Computed values

r2SCAN+rVV10 gives Zr-for-Hf substitution at the (010)-plane 180° ferroelectric domain wall in o-phase (Pca2_1) HfO$_2$ (tetragonal pattern preserved, polar layers aligned, ε = -2% biaxial ⊥ polar axis, q = 0, site (0, 0, 0) in the non-polar parent cell, 52 Å² of wall per defect) a shortest Zr bond length at the most stable site at the domain wall of 2.02 Å, a Bader charge of Zr at its most stable site at the domain wall of 2.69 e, a minimum Zr bond length in the lower-energy domain of 2.01 Å and a q$_{Bader}$(Zr) in the preferred domain of 2.69 e.